InGaZnO4 (amorphous, quench rate = 270 K/ps), O atom (bonded to 1 In and 3 Ga; 2.96 Å from the defect) at interstitial H (charge -1; as H on metal; nearest metals Ga at 1.5 Å, Zn at 2.5 Å, In at 2.6 Å, Zn at 2.9 Å and In at 3.3 Å) by LAK on r²SCAN geometries (remark: such values missed their lab check; a learned potential made the glass; usually not the lowest form at this charge) → C_Q(¹⁷O) 3.09 MHz